formula	system	theory	remark	result
a-Zr₃₃.₃₃O₆₆.₆₇	rhenium atom occupying a zirconium site, avg. over sites	HSE	this method missed its lab check; a learned potential made the glass	vertical trap level above the valence band edge for q = 0 → -1 5.16 eV; vertical defect level below Ec, charge state 0 to -1 0.10 eV; vertical trap level above the valence band edge for q = -1 → 0 2.73 eV; vertical defect level below Ec, charge state -1 to 0 2.47 eV
a-Hf₁₂.₅Al₂₅O₆₂.₅	tin atom occupying a hafnium site, avg. over sites	HSE	this method missed its lab check; a learned potential made the glass	vertical trap level above the valence band edge for q = -2 → -1 2.01 eV; vertical defect level below Ec, charge state -2 to -1 3.72 eV
amorphous Si3N4	Mn on Si's site, mean over sites	HSE	this method missed its lab check in oxides; a learned potential made the glass	vertical trap level above the valence band edge for q = +1 → 0 1.19 eV; vertical defect level below Ec, charge state +1 to 0 3.02 eV; vertical trap level above the valence band edge for q = 0 → -1 2.08 eV; vertical defect level below Ec, charge state 0 to -1 2.13 eV; vertical trap level above the valence band edge for q = -1 → 0 0.45 eV; vertical defect level below Ec, charge state -1 to 0 3.76 eV
a-La₄₀O₆₀	antimony atom occupying a lanthanum site, avg. over sites	HSE	this method missed its lab check; a learned potential made the glass	vertical trap level above the valence band edge for q = -1 → 0 2.20 eV; vertical defect level below Ec, charge state -1 to 0 2.56 eV
a-Hf₃₃.₃₃O₆₆.₆₇	lead atom occupying a hafnium site, avg. over sites	HSE	this method missed its lab check; a learned potential made the glass	vertical trap level above the valence band edge for q = +1 → 0 2.48 eV; vertical defect level below Ec, charge state +1 to 0 3.18 eV; vertical trap level above the valence band edge for q = 0 → -1 4.45 eV; vertical defect level below Ec, charge state 0 to -1 1.21 eV; vertical trap level above the valence band edge for q = -1 → 0 1.43 eV; vertical defect level below Ec, charge state -1 to 0 4.22 eV
a-Si₄₀N₄₀O₂₀	antimony atom occupying a silicon site, avg. over sites	HSE	this method missed its lab check in oxides; a learned potential made the glass	vertical trap level above the valence band edge for q = -1 → 0 0.71 eV; vertical defect level below Ec, charge state -1 to 0 3.96 eV
amorphous Y2O3	S on O's site, mean over sites	HSE	this method missed its lab check; a learned potential made the glass; only 1 of 5 sites gave a value	vertical trap level above the valence band edge for q = -1 → 0 3.62 eV; vertical defect level below Ec, charge state -1 to 0 1.53 eV
a-Hf₁₆.₆₇Si₁₆.₆₇O₆₆.₆₇	cerium atom occupying a silicon site, avg. over sites	HSE	this method missed its lab check; a learned potential made the glass	vertical trap level above the valence band edge for q = 0 → -1 4.80 eV; vertical defect level below Ec, charge state 0 to -1 1.13 eV; vertical trap level above the valence band edge for q = -1 → 0 2.01 eV; vertical defect level below Ec, charge state -1 to 0 3.93 eV